First-principles data

Calculations on substitutional Nb at the Si site 1.4 Å below the Si-terminated (011) surface of MnP-type RhSi (lattice parameters b < a < c) with rev-vdW-DF2 (remark: a whole plane shifted sideways, so it may depend on the slab's size) yield a vertical offset of Nb above the highest atoms of the clean substrate of -1.50 angstrom, a Δr(Nb) relative to the lattice site of 0.53 angstrom, a d_min(Nb–Rh) of 2.49 angstrom, a d_min(Nb–Si) of 2.75 angstrom, a partial charge on Nb from Bader analysis of 1.33 e and a Δr_max (host atoms) of 0.56 angstrom.